Simulation summary

According to r²SCAN+rVV10, Y3IrI3 (space group P21/m) has a shortest Y–Ir distance of 2.74 Å and a shortest Y–I distance of 3.11 Å.
According to r²SCAN+rVV10, BaMnC (space group No. 129) has a shortest Mn–C distance of 2.01 Å and a shortest Ba–C distance of 3.13 Å.